Computed values

Compound	Case	Functional	Remark	WF [eV]
Sn4HfSSe9	point defect As_Se (site 2 of 9) in a sheet, 1-in-18 replacement	mBEEF	doubtful	6.2